epsilon-tantalum(III) nitride (10-10) surface [P-62m, no. 189], thickness t = 16.6 Å
functional: PET-OMat-S (machine-learned potential)
surface energy: 2.12 J/m²

ScAl$_3$N$_4$ [Cm, no. 8], Ca$_\text{Sc}$ (site 2 of 2), 1/4 substitution
functional: MACE-MPA-0 (machine-learned potential)
substitution energy: 3.09 eV

Si$_2$CGe (11-20) surface [P3m1, no. 156], thickness t = 7.0 Å
functional: LDA
electron affinity: 4.54 eV

Si$_2$GeSn [P-4m2, no. 115], Li$_\text{i}^{0}$, periodic cell with 32 atoms
functional: PBEsol
largest shift of a host atom: 0.053 Å

KAgO$_2$ (010) surface [P2$_1$/c, no. 14], thickness t = 5.6 Å
functional: PBEsol
remark: doubtful: the gap is so narrow that the bands may be crossed or inverted
calculated smallest direct gap: 0.107 eV

VPtNi (010) surface [Imm2, no. 44], thickness t = 9.1 Å
functional: PBE
density of states within about 0.2 eV of the Fermi level: 1.321 states/eV per atom

In$_2$PSb (11-20) surface [P3m1, no. 156], thickness t = 8.7 Å
functional: LDA
electron affinity: 4.07 eV

Ba2CdAs2 [Cmc21], (100) surface, 6.8 Å film
functional: HSE06@PBE
electron affinity: 2.57 eV